Calculated properties

| compound | space group | system | theory | E_strain [meV/atom] | average in-plane stress (tensile positive) [GPa] |
|---|---|---|---|---|---|
| tetragonal Ga4SiSr2Zn3 | P-4m2 | +1.6% isotropic strain within the (001) plane | PET-MAD-S 1.6 (machine-learned potential) | 2.529 | 1.248 |